First-principles data

O-site F in amorphous In-Zn mixed oxide ([In]:[Zn] = 1:3), charge -1, as a fluoride ion, with two electrons trapped near it, with F bonded to Zn at 2.04 Å, In at 2.25 Å, Zn at 2.39 Å, In at 2.52 Å by r2SCAN (remark: a learned potential made the glass; in a larger cell the conduction band may take its electrons) -> harmonic wavenumber of the highest localised defect vibration (host immobilised) 332 cm⁻¹, net atomic charge of that F from Bader analysis -0.83 e
O-site F dopant in a-InGaZnO4 (3 K/ps quench), charge -1, as a fluoride ion, with two electrons trapped near it, with F bonded to Zn at 2.08 Å, Zn at 2.12 Å, In at 2.21 Å by r2SCAN (remark: a learned potential made the glass; a lower form of another sort isn't counted) -> harmonic wavenumber of the highest localised defect vibration (host immobilised) 317 cm⁻¹, net atomic charge of that F from Bader analysis -0.80 e
single Cl-for-O substitution in an amorphous oxide with cation composition In:Ga:Zn = 2:3:1, charge +1, as a chloride ion, with Cl bonded to Ga at 2.34 Å, Ga at 2.63 Å, In at 2.64 Å by r2SCAN (remark: a learned potential made the glass) -> harmonic wavenumber of the highest localised defect vibration (host immobilised) 282 cm⁻¹, net atomic charge of that Cl from Bader analysis -0.64 e
O-site F in amorphous In-Ga mixed oxide ([In]:[Ga] = 2:1), charge -1, as a fluoride ion, with two electrons trapped near it, with F bonded to Ga at 2.01 Å, In at 2.26 Å by r2SCAN (remark: a learned potential made the glass; in a larger cell the conduction band may take its electrons) -> harmonic wavenumber of the highest localised defect vibration (host immobilised) 358 cm⁻¹, net atomic charge of that F from Bader analysis -0.81 e
N on O's site in amorphous In-Zn oxide (In:Zn = 1:1), charge -1, as a nitride ion, with N bonded to Zn at 1.87 Å, Zn at 1.90 Å, Zn at 2.06 Å, In at 2.12 Å by r2SCAN (remark: a learned potential made the glass) -> harmonic wavenumber of the highest localised defect vibration (host immobilised) 651 cm⁻¹, net atomic charge of that N from Bader analysis -1.47 e
interstitial O in amorphous In-Ga oxide (In:Ga = 1:5), charge -2, as an oxide ion, with O bonded to Ga at 1.91 Å, Ga at 1.91 Å, In at 2.04 Å by r2SCAN (remark: a learned potential made the glass) -> harmonic wavenumber of the highest localised defect vibration (host immobilised) 673 cm⁻¹, net atomic charge of that O from Bader analysis -1.30 e
N on O's site in amorphous In-Ga oxide (In:Ga = 1:1), charge -1, as a nitride ion, with N bonded to Ga at 1.94 Å, In at 2.07 Å, In at 2.11 Å, In at 2.22 Å by r2SCAN (remark: a learned potential made the glass) -> harmonic wavenumber of the highest localised defect vibration (host immobilised) 658 cm⁻¹, net atomic charge of that N from Bader analysis -1.53 e
single N-for-O substitution in an amorphous oxide with cation composition In:Ga:Zn = 2:2:1, charge -1, as a nitride ion, with N bonded to Ga at 1.90 Å, Ga at 1.92 Å, In at 2.15 Å, In at 2.26 Å by r2SCAN (remark: a learned potential made the glass) -> harmonic wavenumber of the highest localised defect vibration (host immobilised) 721 cm⁻¹, net atomic charge of that N from Bader analysis -1.60 e
O-site Cl in amorphous In-Ga mixed oxide ([In]:[Ga] = 3:1), charge -1, as a chloride ion, with two electrons trapped near it, with Cl bonded to Ga at 2.25 Å, In at 2.64 Å, In at 2.74 Å by r2SCAN (remark: a learned potential made the glass) -> harmonic wavenumber of the highest localised defect vibration (host immobilised) 300 cm⁻¹, net atomic charge of that Cl from Bader analysis -0.62 e
Cl interstitial in amorphous In-Ga-Zn-O (In:Ga:Zn = 1:4:1), charge -1, as a chloride ion, with Cl bonded to In at 2.53 Å, In at 2.56 Å, Ga at 2.66 Å by r2SCAN (remark: a learned potential made the glass) -> harmonic wavenumber of the highest localised defect vibration (host immobilised) 305 cm⁻¹, net atomic charge of that Cl from Bader analysis -0.67 e
F on O's site in amorphous In-Ga-Zn oxide (In:Ga:Zn = 1:1:4), charge +1, as a fluoride ion, with F bonded to Zn at 1.96 Å, Zn at 2.06 Å, Zn at 2.06 Å, In at 2.53 Å by r2SCAN (remark: a learned potential made the glass) -> harmonic wavenumber of the highest localised defect vibration (host immobilised) 393 cm⁻¹, net atomic charge of that F from Bader analysis -0.80 e
O-site Cl in amorphous In-Ga mixed oxide ([In]:[Ga] = 1:2), charge +1, as a chloride ion, with Cl bonded to Ga at 2.41 Å, In at 2.45 Å, In at 2.87 Å by r2SCAN (remark: a learned potential made the glass) -> harmonic wavenumber of the highest localised defect vibration (host immobilised) 290 cm⁻¹, net atomic charge of that Cl from Bader analysis -0.63 e
O interstitial in amorphous In-Ga-Zn-O (In:Ga:Zn = 1:2:1), charge -2, as an oxide ion, with O bonded to Ga at 1.82 Å, Ga at 1.95 Å, Zn at 2.06 Å by r2SCAN (remark: a learned potential made the glass) -> harmonic wavenumber of the highest localised defect vibration (host immobilised) 662 cm⁻¹, net atomic charge of that O from Bader analysis -1.31 e
F on O's site in amorphous In-Ga-Zn oxide (In:Ga:Zn = 5:1:6), charge +1, as a fluoride ion, with F bonded to In at 2.18 Å, In at 2.29 Å, In at 2.35 Å by r2SCAN (remark: a learned potential made the glass) -> harmonic wavenumber of the highest localised defect vibration (host immobilised) 379 cm⁻¹, net atomic charge of that F from Bader analysis -0.81 e
O-site F in amorphous In-Zn mixed oxide ([In]:[Zn] = 1:2), charge -1, as a fluoride ion, with two electrons trapped near it, with F bonded to Zn at 1.95 Å, Zn at 2.07 Å, In at 2.21 Å, Zn at 2.44 Å by r2SCAN (remark: a learned potential made the glass; in a larger cell the conduction band may take its electrons) -> harmonic wavenumber of the highest localised defect vibration (host immobilised) 462 cm⁻¹, net atomic charge of that F from Bader analysis -0.81 e
single F-for-O substitution in an amorphous oxide with cation composition In:Ga:Zn = 1:3:6, charge +1, as a fluoride ion, with F bonded to Ga at 1.86 Å, Ga at 2.26 Å, Zn at 2.35 Å by r2SCAN (remark: a learned potential made the glass) -> harmonic wavenumber of the highest localised defect vibration (host immobilised) 475 cm⁻¹, net atomic charge of that F from Bader analysis -0.80 e
single F-for-O substitution in an amorphous oxide with cation composition In:Ga:Zn = 1:3:2, charge +1, as a fluoride ion, with F bonded to Ga at 1.93 Å, Ga at 1.98 Å, Zn at 2.22 Å by r2SCAN (remark: a learned potential made the glass) -> harmonic wavenumber of the highest localised defect vibration (host immobilised) 438 cm⁻¹, net atomic charge of that F from Bader analysis -0.79 e